{"compound": "monoclinic ZrO2", "space_group": "P21/c", "system": "Rh on Zr's site", "method": "DD-RSH-CAM", "remark": "less sure for a partly filled d or f shell", "(3-/5-) thermodynamic transition level above the valence band edge [eV]": 6.00, "(3-/5-) thermodynamic transition level below the conduction band edge [eV]": 0.33}
{"compound": "amorphous In-Ga-Zn-O (In:Ga:Zn = 10:1:1)", "system": "O atom (bonded to 3 In and 1 Zn; 3.49 Å from the defect) at an O vacancy holding two H (charge +2; as one H on metal and a hydroxyl; the missing O was bonded to 3 In and 1 Ga; nearest metals Ga at 1.8 Å, In at 2.2 Å, In at 2.5 Å, In at 2.8 Å and In at 3.6 Å)", "method": "r²SCAN", "remark": "not checked against measurements; a learned potential made the glass; includes a lasting rearrangement of the glass; without the cell's charged background, about 0.2 eV higher per unit of positive charge; with the core hole its sign may differ", "initial-state contribution to the O 1s binding energy shift from the average over O atoms in the defect-free film [eV]": 0.04, "ΔEB(O 1s, initial state) with respect to the same site in the defect-free cell [eV]": -0.23}
{"compound": "bare (010) surface of NiSi (space group Pnma, b < a and b < c)", "system": "C atom (in C3H10NSi; bonded to 3 H and Si; one of 3 alike) of reacted SiMe3(NHSiMe3) (split into C3H9Si (on Si) and C3H10NSi (on Si)), adsorbed at a surface density of 0.44 × 10¹⁴ per cm²", "method": "r2SCAN ΔSCF on r2SCAN+rVV10 geometries", "remark": "its lab check passed, but had no case like this; the thin slab distorts; the surface is metastable, as it has a lower form; other products may be lower; a charge-transfer final state, so the main line may lie higher", "C 1s binding energy (referenced to the Fermi level, calibrated to one measured line) [eV]": 284.31}
{"compound": "Ti2AlN", "space_group": "P63/mmc", "system": "O migration by the interstitial mechanism, at the highest saddle for diffusion within the (001) plane, O next to 2 Al and 1 Ti", "method": "r²SCAN", "net Bader charge of oxygen [e]": -1.67, "O Bader volume [Å3]": 12.2}